Calculated properties

WC run on LiAgHgSiSe3Te (space group P1) (remark: doubtful: it includes the strain energy of another functional's geometry) finished: formation energy referenced to the Cm phases of Ag2HgSiSe3Te and Li2HgSiSe3Te = -2.936 meV/atom